Computed values

Calculations on rhombohedral V₆SnO₁₂ [R3̄, No. 148] with r²SCAN+U yield a density of 5.36 g/cm³, an energy above competing phases of 61 meV/atom and a states at Fermi level of 0.25 per eV per atom.

Calculations on triclinic FeCu₅O₈ [P1̄, No. 2] with r²SCAN+U yield a density of 5.40 g/cm³, an energy above competing phases of 150 meV/atom and a states at Fermi level of 0.08 per eV per atom.